Simulation summary

* CaHfIr (P4/nmm): r2SCAN c-axis resistivity–mean free path product 38.82 10⁻¹⁶ Ω m²
* Ti3MoGe2 (P4/mmm, No. 123): r2SCAN c-axis resistivity–mean free path product 11.23 10⁻¹⁶ Ω m²
* Ba2Cd3Ag (R-3m, No. 166), constrained to the Ba2Mg3Ag lattice: PBEsol c-axis resistivity–mean free path product 15.71 10⁻¹⁶ Ω m²
* BaZrCu (P4/nmm): PBEsol c-axis resistivity–mean free path product 23.99 10⁻¹⁶ Ω m², Poisson's ratio (Hill) 0.306, longitudinal wave speed c_L in a polycrystal 3.199 km s⁻¹, speed of sound (shear waves, polycrystal) 1.690 km s⁻¹, θ_D from elastic constants 189.3 K